Simulation summary

rev-vdW-DF2 predicts that Ru(PhEt)(chd) adsorbed on Ru(0001) precovered with 10.1 H per nm² (1.59 nm² cell, PhEt: ethylbenzene, chd: 1,3-cyclohexadiene) (remark: the search may have missed a lower arrangement of the layer) has a shortest adsorbate-to-substrate C–Ru bond distance of 2.23 Å, a maximum C-C bond length within the adsorbate of 1.54 Å and a longest intra-adsorbate Ru-C bond length of 2.33 Å.